{"compound": "EtSH adsorbed on α-cristobalite SiO2(101) with 4.9 single silanols per nm²", "system": "coverage 0.61 per nm², intact", "method": "RPA+rSE@PBEsol//r2SCAN+rVV10", "remark": "the same calculation in CCSD(T)-corrected RPA+rSE missed its lab check", "electronic adsorption energy ΔE_ads, exothermic negative [eV]": -0.58}